Computed values

According to PBEsol with a finer k-mesh on r2SCAN+rVV10 geometries, a wurtzite AlN(0001) thin-film capacitor with its top and bottom Mo(110) electrodes shorted together (6 cation monolayers, single-domain state, abrupt contacts to body-centred cubic Mo strained onto the film) (remark: the same calculation in HSE06 missed its lab check; the film is so thin that its interfaces distort its middle) has a Schottky barrier for electrons ΦBn (P away from the contact) of 1.90 eV, an electron SBH at the interface on the head side of the polarization vector of 2.48 eV, a hole Schottky barrier height with polarization pointing away from the interface of 2.34 eV and a Schottky barrier for holes ΦBp (P toward the contact) of 1.77 eV.
At the rev-vdW-DF2 level, the reaction MoO2Br* → MoOBr* + O* on Si-terminated Mo3Si(110) (remark: this method missed its lab check) shows a forward activation barrier from the adsorbed reactant of 0.79 eV.